DFT results

Task: estimate the r²SCAN result for NaOH (Cmcm).
Answer: ρ 2.34 g/cm^3 and crystal binding energy relative to isolated atoms 3.52 eV per atom
When it is measured, the density is 2.03 g/cm³ and the cohesive energy is 999.75 kJ/mol (enthalpy of atomisation at 298.15 K).

Task: estimate the r2SCAN+U result for La₂TeF₄ (R3̄m, rhombohedral).
Answer: ρ 6.31 g/cm^3

Task: estimate the r2SCAN+rVV10 result for K2AuP (Cmcm).
Answer: ρ 4.67 g/cm^3, energy above the lowest-energy combination of other phases -63 meV per atom and crystal binding energy relative to isolated atoms 2.88 eV per atom

Task: estimate the r2SCAN+U result for MnP₂O₅F₂ (C2, monoclinic).
Answer: ρ 2.81 g/cm^3 and energy above the lowest-energy combination of other phases 24 meV per atom